Computed values

| compound | symmetry | functional | result |
|---|---|---|---|
| Y3Mg3PtGe2 | P-62m, hexagonal | DFT-r2SCAN | electric field gradient (EFG) Vzz at yttrium nuclei -1.70 ×10²¹ V/m²; EFG asymmetry (Y) 1; electric field gradient (EFG) Vzz at magnesium nuclei 1.14 ×10²¹ V/m²; EFG asymmetry (Mg) 0.86; magnitude of CQ(Mg) 5.50 MHz; max. NQR freq. (Mg) 1.49 MHz |
| ZrPt6Cu5 | Cmmm, orthorhombic | DFT-r2SCAN | electric field gradient (EFG) Vzz at zirconium nuclei -4.99 ×10²¹ V/m²; EFG asymmetry (Zr) 0.47; magnitude of CQ(Zr) 21.2 MHz; max. NQR freq. (Zr) 6.12 MHz |
| Y2ScAgO | P4/mmm | DFT-r2SCAN | electric field gradient (EFG) Vzz at silver nuclei 5.21 ×10²¹ V/m²; EFG asymmetry (Ag) 0.00; electric field gradient (EFG) Vzz at oxygen nuclei -1.01 ×10²¹ V/m²; EFG asymmetry (O) 0.00; magnitude of CQ(O) 0.625 MHz; max. NQR freq. (O) 0.188 MHz |
| HfVCl6 | P-31c, trigonal | r2SCAN+U+rVV10 | electric field gradient (EFG) Vzz at hafnium nuclei 0.32 ×10²¹ V/m²; EFG asymmetry (Hf) 0.00; magnitude of CQ(Hf) 26.2 MHz; max. NQR freq. (Hf) 5.61 MHz; electric field gradient (EFG) Vzz at vanadium nuclei -0.26 ×10²¹ V/m²; EFG asymmetry (V) 0.00 |
| Hf3NbGa2 | Cmmm | DFT-r2SCAN | electric field gradient (EFG) Vzz at niobium nuclei 5.49 ×10²¹ V/m²; EFG asymmetry (Nb) 0.36; magnitude of CQ(Nb) 42.5 MHz; max. NQR freq. (Nb) 7.00 MHz; electric field gradient (EFG) Vzz at gallium nuclei 1.80 ×10²¹ V/m²; EFG asymmetry (Ga) 0.06 |
| pyrite-type rhodium disulphide | - | DFT-r2SCAN | electric field gradient (EFG) Vzz at rhodium nuclei -2.41 ×10²¹ V/m²; EFG asymmetry (Rh) 0.05; electric field gradient (EFG) Vzz at sulfur nuclei 15.2 ×10²¹ V/m²; EFG asymmetry (S) 0.01; magnitude of CQ(S) 25.5 MHz; max. NQR freq. (S) 12.7 MHz |
| Rh2SnGe | Pmmn | DFT-r2SCAN | electric field gradient (EFG) Vzz at rhodium nuclei -6.82 ×10²¹ V/m²; EFG asymmetry (Rh) 0.70; electric field gradient (EFG) Vzz at tin nuclei -9.94 ×10²¹ V/m²; EFG asymmetry (Sn) 0.97; electric field gradient (EFG) Vzz at germanium nuclei 5.60 ×10²¹ V/m²; EFG asymmetry (Ge) 0.56 |
| Mn5Fe5Si2C2 | Cmcm, orthorhombic | DFT-r2SCAN | electric field gradient (EFG) Vzz at silicon nuclei 2.50 ×10²¹ V/m²; EFG asymmetry (Si) 0.61; electric field gradient (EFG) Vzz at carbon nuclei 0.53 ×10²¹ V/m²; EFG asymmetry (C) 0.82 |
| Cs2TaBr2Cl4 | I4/mmm, tetragonal | r2SCAN+rVV10 | electric field gradient (EFG) Vzz at cesium nuclei 2.12 ×10²¹ V/m²; EFG asymmetry (Cs) 0.78; magnitude of CQ(Cs) 0.176 MHz; max. NQR freq. (Cs) 0.035 MHz; electric field gradient (EFG) Vzz at tantalum nuclei 21.6 ×10²¹ V/m²; EFG asymmetry (Ta) 0.67 |
| Y8Au3Te4Se | R-3m, rhombohedral | r2SCAN+rVV10 | electric field gradient (EFG) Vzz at selenium nuclei 3.34 ×10²¹ V/m²; EFG asymmetry (Se) 0.00 |
| Cs2PtPo2 | Immm | r2SCAN+rVV10 | electric field gradient (EFG) Vzz at cesium nuclei 7.47 ×10²¹ V/m²; EFG asymmetry (Cs) 0.83; magnitude of CQ(Cs) 0.619 MHz; max. NQR freq. (Cs) 0.123 MHz; electric field gradient (EFG) Vzz at polonium nuclei -77.1 ×10²¹ V/m²; EFG asymmetry (Po) 0.18 |
| Li4PtRuO6 | C2, monoclinic | DFT-r2SCAN | electric field gradient (EFG) Vzz at ruthenium nuclei 21.2 ×10²¹ V/m²; EFG asymmetry (Ru) 0.17; magnitude of CQ(Ru) 236 MHz; max. NQR freq. (Ru) 70.3 MHz |
| C9H8O4S | P-1, triclinic | r2SCAN+rVV10 | electric field gradient (EFG) Vzz at sulfur nuclei -23.3 ×10²¹ V/m²; EFG asymmetry (S) 0.84; magnitude of CQ(S) 39.1 MHz; max. NQR freq. (S) 21.8 MHz |
| La2CrTaN5 | P21, monoclinic | DFT-r2SCAN | electric field gradient (EFG) Vzz at chromium nuclei -3.46 ×10²¹ V/m²; EFG asymmetry (Cr) 0.50; magnitude of CQ(Cr) 12.5 MHz; max. NQR freq. (Cr) 6.53 MHz; electric field gradient (EFG) Vzz at tantalum nuclei -24.2 ×10²¹ V/m²; EFG asymmetry (Ta) 0.44 |
| Tl2Ag2PaSe4 | C2/m, monoclinic | r2SCAN+rVV10 | electric field gradient (EFG) Vzz at thallium nuclei 3.49 ×10²¹ V/m²; EFG asymmetry (Tl) 0.73; electric field gradient (EFG) Vzz at silver nuclei -1.59 ×10²¹ V/m²; EFG asymmetry (Ag) 0.79 |
| Pd6Ga2Al | P42/mnm, tetragonal | DFT-r2SCAN | electric field gradient (EFG) Vzz at gallium nuclei -2.48 ×10²¹ V/m²; EFG asymmetry (Ga) 0.29; magnitude of CQ(Ga) 10.2 MHz; max. NQR freq. (Ga) 5.19 MHz; electric field gradient (EFG) Vzz at aluminum nuclei 1.12 ×10²¹ V/m²; EFG asymmetry (Al) 0.08 |
| MgNiPuO6 | C2/c, monoclinic | r2SCAN+U | electric field gradient (EFG) Vzz at magnesium nuclei 0.80 ×10²¹ V/m²; EFG asymmetry (Mg) 0.27; magnitude of CQ(Mg) 3.83 MHz; max. NQR freq. (Mg) 1.13 MHz; electric field gradient (EFG) Vzz at nickel nuclei -4.75 ×10²¹ V/m²; EFG asymmetry (Ni) 0.06 |
| La2YMgC | P4/mmm, tetragonal | DFT-r2SCAN | electric field gradient (EFG) Vzz at lanthanum nuclei -32.0 ×10²¹ V/m²; EFG asymmetry (La) 0.13; magnitude of CQ(La) 159 MHz; max. NQR freq. (La) 34.1 MHz; electric field gradient (EFG) Vzz at yttrium nuclei -25.9 ×10²¹ V/m²; EFG asymmetry (Y) 0.00 |
| Y2CoRh | P4/mmm | DFT-r2SCAN | electric field gradient (EFG) Vzz at rhodium nuclei 1.91 ×10²¹ V/m²; EFG asymmetry (Rh) 0.00 |
| Y3SeBr7 | P3m1, trigonal | r2SCAN+rVV10 | electric field gradient (EFG) Vzz at yttrium nuclei 1.67 ×10²¹ V/m²; EFG asymmetry (Y) 0.47; electric field gradient (EFG) Vzz at selenium nuclei 1.11 ×10²¹ V/m²; EFG asymmetry (Se) 0.00 |
| MoPd8Pt2 | P-1, triclinic | DFT-r2SCAN | electric field gradient (EFG) Vzz at molybdenum nuclei -3.11 ×10²¹ V/m²; EFG asymmetry (Mo) 0.36; magnitude of CQ(Mo) 1.66 MHz; max. NQR freq. (Mo) 0.485 MHz |
| SrMgBiF | P4/nmm | r2SCAN+rVV10 | electric field gradient (EFG) Vzz at fluorine nuclei -1.70 ×10²¹ V/m²; EFG asymmetry (F) 0.00 |
| Yb2OS2 | P21/c, monoclinic | DFT-r2SCAN | electric field gradient (EFG) Vzz at oxygen nuclei -1.22 ×10²¹ V/m²; EFG asymmetry (O) 0.70; magnitude of CQ(O) 0.752 MHz; max. NQR freq. (O) 0.209 MHz |
| CsHgCdF6 | C2/m | DFT-r2SCAN | electric field gradient (EFG) Vzz at cesium nuclei -9.02 ×10²¹ V/m²; EFG asymmetry (Cs) 0.05; magnitude of CQ(Cs) 0.748 MHz; max. NQR freq. (Cs) 0.160 MHz |